layer of atomic bromine adsorbed on silicon-terminated C49-TiSi2(021) (cell axes ordered a < c < b), simulation cell of 1.36 nm² in the surface plane | r²SCAN+rVV10//rev-vdW-DF2 (remark: not checked against measurements; the surface itself rearranges; may be far too high, as forms that rebuild the surface were set aside) | mean energy of formation per adsorbate from Br2(g) at 10.3 per nm² -1.62 eV
hexagonal MoSi2(10-11) slab with a layer of Cl adatoms on its Si-terminated surface, simulation cell of 1.07 nm² in the surface plane | rev-vdW-DF2 (remark: not checked against measurements; the surface itself rearranges; may be far too high, as forms that rebuild the surface were set aside) | mean energy of formation per adsorbate from Cl2(g) at 11.2 per nm² -1.64 eV | mean energy of formation per adsorbate from Cl2(g) at 12.2 per nm² -1.57 eV | mean energy of formation per adsorbate from Cl2(g) at 14.1 per nm² -1.35 eV
adlayer of Me-amd on Ni-terminated δ-Ni2Si(100) (axes b < a < c), 1.05 nm² cell, Me-amd: N,N'-dimethylacetamidinate | r²SCAN+rVV10//rev-vdW-DF2 (remark: not checked against measurements) | average formation energy per adsorbate at a coverage of 1.0 nm⁻², relative to gas-phase CH4, NH3 and H2 3.30 eV | average formation energy per adsorbate at a coverage of 1.9 nm⁻², relative to gas-phase CH4, NH3 and H2 3.29 eV | average formation energy per adsorbate at a coverage of 2.9 nm⁻², relative to gas-phase CH4, NH3 and H2 3.26 eV | average formation energy per adsorbate at a coverage of 3.8 nm⁻², relative to gas-phase CH4, NH3 and H2 3.45 eV
CH3O on RhAl(110) with mixed Al/Rh termination, simulation cell of 1.01 nm² in the surface plane | RPBE//rev-vdW-DF2 (remark: not checked against measurements; the surface itself rearranges; may be far too high, as forms that rebuild the surface were set aside) | average formation energy per adsorbate at a coverage of 11.9 nm⁻², relative to gas-phase CH4, H2O and H2 1.74 eV
Rh(211) with an adlayer of P atoms, simulation cell of 1.07 nm² in the surface plane | rev-vdW-DF2 | ΔE_f per adsorbate at 13.1 nm^-2 vs. PH3(g) and H2(g), mean -1.58 eV
an adlayer of NH2 on Ru(0001), 1.02 nm² cell | r²SCAN+rVV10//rev-vdW-DF2 | ΔE_f per adsorbate at 1.0 nm^-2 vs. NH3(g) and H2(g), mean -0.81 eV | ΔE_f per adsorbate at 3.9 nm^-2 vs. NH3(g) and H2(g), mean -0.75 eV | ΔE_f per adsorbate at 7.9 nm^-2 vs. NH3(g) and H2(g), mean -0.75 eV | ΔE_f per adsorbate at 9.8 nm^-2 vs. NH3(g) and H2(g), mean -0.56 eV | ΔE_f per adsorbate at 11.8 nm^-2 vs. NH3(g) and H2(g), mean -0.43 eV | ΔE_f per adsorbate at 12.8 nm^-2 vs. NH3(g) and H2(g), mean -0.28 eV
layer of atomic hydrogen adsorbed on silicon-terminated HfSi(210) (cell axes ordered b < c < a), simulation cell of 1.07 nm² in the surface plane | rev-vdW-DF2 (remark: not checked against measurements; lies above a mixture of thinner and denser layers in rev-vdW-DF2) | mean energy of formation per adsorbate from H2(g) at 9.4 per nm² -0.16 eV
layer of O adatoms on the (100) surface of HfN with mixed Hf-N termination, simulation cell of 1.03 nm² in the surface plane | rev-vdW-DF2 (remark: not checked against measurements; the program warned about an electronic state) | mean energy of formation per adsorbate from O2(g) at 1.0 per nm² -3.55 eV
adlayer of MoCp on Mo(321), simulation cell of 1.67 nm² in the surface plane | rev-vdW-DF2 (remark: not checked against measurements) | average formation energy per adsorbate at a coverage of 0.6 nm⁻², relative to bulk Mo and gas-phase CH4 and H2 3.78 eV | average formation energy per adsorbate at a coverage of 1.2 nm⁻², relative to bulk Mo and gas-phase CH4 and H2 3.60 eV | average formation energy per adsorbate at a coverage of 1.8 nm⁻², relative to bulk Mo and gas-phase CH4 and H2 3.66 eV | average formation energy per adsorbate at a coverage of 2.4 nm⁻², relative to bulk Mo and gas-phase CH4 and H2 3.63 eV | average formation energy per adsorbate at a coverage of 3.6 nm⁻², relative to bulk Mo and gas-phase CH4 and H2 4.12 eV | average formation energy per adsorbate at a coverage of 4.2 nm⁻², relative to bulk Mo and gas-phase CH4 and H2 4.34 eV
CH/Cu(111), simulation cell of 0.9 nm² in the surface plane | optB88-vdW//rev-vdW-DF2 (remark: the surface itself rearranges; at best metastable in rev-vdW-DF2) | ΔE_f per adsorbate at 8.9 nm^-2 vs. CH4(g) and H2(g), mean 2.53 eV
adlayer of TiCp on N/Ti-terminated TiN(100), simulation cell of 1.07 nm² in the surface plane | RPBE//rev-vdW-DF2 (remark: not checked against measurements) | average formation energy per adsorbate at a coverage of 0.9 nm⁻², relative to bulk Ti and gas-phase CH4 and H2 6.37 eV | average formation energy per adsorbate at a coverage of 2.8 nm⁻², relative to bulk Ti and gas-phase CH4 and H2 5.95 eV | average formation energy per adsorbate at a coverage of 3.7 nm⁻², relative to bulk Ti and gas-phase CH4 and H2 6.10 eV | average formation energy per adsorbate at a coverage of 4.7 nm⁻², relative to bulk Ti and gas-phase CH4 and H2 6.69 eV | average formation energy per adsorbate at a coverage of 5.6 nm⁻², relative to bulk Ti and gas-phase CH4 and H2 7.19 eV
adlayer of atomic P on Si-terminated MnP-type RhSi(011) (axes b < a < c), simulation cell of 1.58 nm² in the surface plane | optB88-vdW//rev-vdW-DF2 (remark: not checked against measurements; at best metastable in rev-vdW-DF2; lies above a mixture of thinner and denser layers in rev-vdW-DF2) | ΔE_f per adsorbate at 15.8 nm^-2 vs. PH3(g) and H2(g), mean -0.39 eV